Computed values

InGaZnO4 (amorphous, quench rate = 270 K/ps), In atom (neighbours O at 2.07, 2.10, 2.16 and 2.17 Å; H at 1.78 Å; nearest metal Zn at 3.14 Å; 1.78 Å from the defect) at an O vacancy holding one H (charge +1; as H on metal; the missing O was bonded to 2 In, 1 Ga and 1 Zn; nearest metals In at 2.0 Å, Zn at 2.2 Å, In at 2.8 Å, Ga at 3.3 Å and Ga at 3.5 Å) / r2SCAN (remark: not checked against measurements; a learned potential made the glass; includes a lasting rearrangement of the glass; without the cell's charged background, about 0.2 eV higher per unit of positive charge; with the core hole its sign may differ) / In 1s BE shift (initial state only) vs. mean In BE of the defect-free film: 0.12 eV / In 1s binding energy shift without final-state effects, relative to the same atom in the absence of the defect: 0.08 eV
alpha-quartz SiO2 in P3221, Se on O's site, charge -1, spin 1/2, about C1 symmetry, nucleus: O with 2 Si at 1.59 to 1.67 Å, 1.67 Å from the atom with the most spin / HSE06 (remark: this charge is never the stable one) / ¹⁷O isotropic hyperfine coupling constant: -18.6 MHz / anisotropic part b of the ¹⁷O hyperfine interaction (A∥ = a_iso + 2b): -2.44 MHz / oxygen-17 quadrupole coupling constant (QCC): -5.18 MHz / asymmetry parameter of the electric-field-gradient (EFG) tensor: 0.26 / net unpaired spin inside the atomic Voronoi polyhedron: 0.017 electrons / s-orbital spin population in the atom's PAW sphere: 0.002 electrons